Simulation summary

Calculations on FeOCl-type ZrNBr with derived from G0W0 with the Bethe-Salpeter equation (from r2SCAN) yield a calculated absolute offset of the optical energy gap from 2.1 eV of 0.72 eV.
With derived from G0W0 with the Bethe-Salpeter equation (from r2SCAN), we obtain for LiLa2VO6 in R-3 a calculated absolute offset of the optical energy gap from 2.1 eV of 0.37 eV.